Simulation summary

MgWPt2 (#123), neutral Pt antisite on the Mg site, 32-atom host supercell by r2SCAN → density of states within about 0.4 eV of the Fermi level 0.452 states/eV per atom
W3Ni2N (#213), O-for-N substitution, substitution level 1/4 by HSE06 → density of states within about 0.4 eV of the Fermi level 0.346 states/eV per atom
TaVAl6 (#123), Ge-for-Al substitution (next to 8 Al and 4 V), doped with 4.17% germanium by M06-SX → density of states within about 0.4 eV of the Fermi level 0.107 states/eV per atom
In3NAsSb (#8), neutral In monovacancy (site 2 of 3), 36-atom host supercell by MS1 → density of states within about 0.4 eV of the Fermi level 0.163 states/eV per atom
purple plague (AuAl2) by MVS → density of states within about 0.4 eV of the Fermi level 0.283 states/eV per atom
Ba4LaRu3O12 (#166), Ir-for-Ru substitution (site 1 of 2), substitution level 1/6 by PBEsol (remark: not the ground state) → density of states within about 0.4 eV of the Fermi level 0.413 states/eV per atom, spin polarisation near the Fermi level -29.66 %, net spin moment of the cell 8.766 μB, largest spin moment on one atom 1.015 μB
MgLa2Rh3Ge4 (#115) by HSE03 → density of states within about 0.4 eV of the Fermi level 0.516 states/eV per atom
SrRu2BGe2 (#123) by PBEsol → density of states within about 0.4 eV of the Fermi level 0.395 states/eV per atom
WTi2C2Si (#156), neutral H interstitial, 48-atom host supercell by HSE06 → density of states within about 0.4 eV of the Fermi level 0.302 states/eV per atom
Ca2MgPt4Al3 (#115), neutral Ca monovacancy, 40-atom host supercell by HSE06 → density of states within about 0.4 eV of the Fermi level 0.299 states/eV per atom
Ti2MnRh2CoAl2 (P-4m2), Ni substituting for Co, 1 in 4 by r2SCAN (remark: doubtful: the average over energy may be far from the value at the Fermi level itself, and can even change the other way) → density of states within about 0.4 eV of the Fermi level 0.396 states/eV per atom
NbIr (#123), Sc-for-Nb substitution, substitution level 1/16 by HSE06 → density of states within about 0.4 eV of the Fermi level 0.663 states/eV per atom
Ca3AuAl3Ge2 (#157), neutral Al antisite on the Ca site, 27-atom host supercell by HSEsol → density of states within about 0.4 eV of the Fermi level 0.195 states/eV per atom
6R-tantalum(IV) sulfide by rVV10 → density of states within about 0.4 eV of the Fermi level 0.548 states/eV per atom
CaNi4AsP2 (P4/mmm) by r2SCAN → density of states within about 0.4 eV of the Fermi level 0.616 states/eV per atom
PtPdCuSn (#119) by HSE06 → density of states within about 0.4 eV of the Fermi level 0.298 states/eV per atom